LAK gives FeB-type HfSi in Pnma (remark: not checked against measurements) a G/A (ballistic) across (111) of 0.240 ×10¹⁵ S/m² and an orientation-averaged ballistic conductance per unit area of 0.234 ×10¹⁵ S/m².
r²SCAN predicts that hafnium digermanide (HfGe2) in No. 63 (r2SCAN structure, axes c < a < b) has a G/A (ballistic) across (001) of 0.413 ×10¹⁵ S/m², a G/A (ballistic) across (100) of 0.378 ×10¹⁵ S/m², a G/A (ballistic) across (010) of 0.204 ×10¹⁵ S/m², a G/A (ballistic) across (110) of 0.371 ×10¹⁵ S/m², a G/A (ballistic) across (101) of 0.381 ×10¹⁵ S/m² and a G/A (ballistic) across (011) of 0.406 ×10¹⁵ S/m².
r2SCAN with spin–orbit coupling predicts that thallium (Tl) in No. 194 (r2SCAN structure) has a G/A (ballistic) across (0001) of 0.708 ×10¹⁵ S/m², a G/A (ballistic) across (10-10) of 0.517 ×10¹⁵ S/m², a G/A (ballistic) across (11-20) of 0.483 ×10¹⁵ S/m² and a G/A (ballistic) across (10-11) of 0.574 ×10¹⁵ S/m².
LAK gives NiAs-type rhodium monotelluride (r2SCAN structure) a G/A (ballistic) across (0001) of 0.904 ×10¹⁵ S/m², a G/A (ballistic) across (10-10) of 0.628 ×10¹⁵ S/m², a G/A (ballistic) across (11-20) of 0.643 ×10¹⁵ S/m² and a G/A (ballistic) across (10-11) of 0.691 ×10¹⁵ S/m².
r2SCAN with spin–orbit coupling gives GaPd2 in No. 62 (r2SCAN structure, axes b < a < c) a G/A (ballistic) across (001) of 0.627 ×10¹⁵ S/m², a G/A (ballistic) across (100) of 0.416 ×10¹⁵ S/m², a G/A (ballistic) across (010) of 0.602 ×10¹⁵ S/m², a G/A (ballistic) across (110) of 0.551 ×10¹⁵ S/m², a G/A (ballistic) across (101) of 0.503 ×10¹⁵ S/m² and a G/A (ballistic) across (011) of 0.639 ×10¹⁵ S/m².
r²SCAN predicts that CaZn2Ge2 in I4/mmm (r2SCAN structure) has a G/A (ballistic) across (001) of 0.282 ×10¹⁵ S/m², a G/A (ballistic) across (100) of 0.323 ×10¹⁵ S/m², a G/A (ballistic) across (110) of 0.325 ×10¹⁵ S/m², a G/A (ballistic) across (101) of 0.322 ×10¹⁵ S/m² and a G/A (ballistic) across (111) of 0.324 ×10¹⁵ S/m².
PBEsol gives niobium gallium carbide MAX phase (r2SCAN structure) a G/A (ballistic) across (0001) of 0.385 ×10¹⁵ S/m², a G/A (ballistic) across (10-10) of 0.626 ×10¹⁵ S/m², a G/A (ballistic) across (11-20) of 0.625 ×10¹⁵ S/m² and a G/A (ballistic) across (10-11) of 0.624 ×10¹⁵ S/m².
TASK predicts that L12 MgAg3 in Pm-3m (remark: not checked against measurements) has a G/A (ballistic) across (001) of 0.822 ×10¹⁵ S/m², a G/A (ballistic) across (110) of 0.890 ×10¹⁵ S/m², a G/A (ballistic) across (111) of 0.873 ×10¹⁵ S/m² and an orientation-averaged ballistic conductance per unit area of 0.863 ×10¹⁵ S/m².